Calculations on Cs2Cu2ZrTe4 (C222) with WC (remark: doubtful: it includes the strain energy of another functional's geometry) yield an E_form of -0.74 eV atom⁻¹.

With SCAN, we obtain for rhombohedral Sn4P5N3 (R3) (remark: doubtful: it includes the strain energy of another functional's geometry) an E_form of 0.19 eV atom⁻¹.

With PBEsol, we obtain for orthorhombic BaYNaTe3 (Cmcm) an E_form of -1.36 eV atom⁻¹.

With PBEsol, we obtain for tetragonal CoFeAs (P4/nmm) an E_form of -0.17 eV atom⁻¹.

With r2SCAN, we obtain for MoCrGaC (P-3m1) an E_form of -0.07 eV atom⁻¹.

Calculations on triclinic CaMgP2Te3Se3 (P1) with LDA yield an E_form of -0.58 eV atom⁻¹.

Calculations on Ir4HgGa3 (P4/mmm) with SCAN yield an E_form of -0.06 eV atom⁻¹.

With r2SCAN, we obtain for trigonal Co3Zn2Sn (P-3m1) an E_form of 0.09 eV atom⁻¹.

With PBEsol, we obtain for AgAlPbSe4 (I-4) an E_form of -0.35 eV atom⁻¹.

With r2SCAN, we obtain for CaPbSn2O6 (Pmm2) an E_form of -1.99 eV atom⁻¹.

Calculations on In3GaTe2Se2 (R3m) with rev-vdW-DF2 yield an E_form of -0.36 eV atom⁻¹.

Calculations on rhombohedral WPd2Au (R-3m) with HSE06 yield an E_form of -0.01 eV atom⁻¹.

Calculations on tetragonal In4Al2Sb3As3 (P-4m2) with PET-MAD-S 1.6 (machine-learned potential) yield an E_form of -0.31 eV atom⁻¹.

With HSE06, we obtain for rhombohedral HfCr3C2N2 (R-3m) (remark: not the ground state; doubtful) an E_form of -0.40 eV atom⁻¹.

Calculations on Li9Mg2ZnO3 (P-3m1) with PBEsol yield an E_form of -0.84 eV atom⁻¹.

Calculations on tetragonal W2CoAg4Cu (P4/mmm) with SevenNet-0 (machine-learned potential) yield an E_form of 0.59 eV atom⁻¹.